Computed values

| Compound | Space group | Case | Functional | Static frequency of the lowest Γ-point optical phonon at room temperature from SCPH with a machine-learned potential [cm^-1] |
|---|---|---|---|---|
| Ba2TeF2 | I4/mmm, no. 139 | temperature: 300 | PET-OMAD, anharmonic (SCPH), static frequency at 300 K, on a structure that the potential relaxed and DFT didn't | 73 |